| Crystal | Space group | Functional | Result |
|---|---|---|---|
| Ra3CdTa2O9 | P-3m1, trigonal | HSE06 | calculated minimum direct energy gap 5.25 eV; calculated E_g^SOC 4.98 eV; calculated SOC-corrected minimum direct gap 5.05 eV |
| Ag3MnBr6Cl2 | C2/m | HSE06 | calculated minimum direct energy gap 0.48 eV |
| CsYP2Se7 | C2, monoclinic | HSE06 | calculated minimum direct energy gap 2.14 eV; calculated E_g^SOC 2.13 eV |
| Ca4P6N12S | I-43m, cubic | HSE06 | calculated minimum direct energy gap 5.88 eV; calculated E_g^SOC 5.50 eV |